Computed values

With HSE06 on r²SCAN geometries, we obtain for an extra Ni atom in amorphous La2Si2O7 (charge +2, Fermi level at mid-gap, mean over cells' lowest sites) (remark: not checked against measurements; a learned potential made the glass; the glass settled further in some cells) a dissolution energy with respect to a free Ni atom of -3.04 eV.
With r2SCAN, we obtain for C-site Os (Os_C) in ditungsten carbide in P-31m, #162 (the lowest of the inequivalent sites, rich limits set by the pure elements or spontaneous vacancies, ignoring other compounds) (remark: not checked against measurements) a dissolution energy of Os from bulk Os (W-rich) of 4.95 eV and a dissolution energy of Os from bulk Os (C-rich) of 5.03 eV.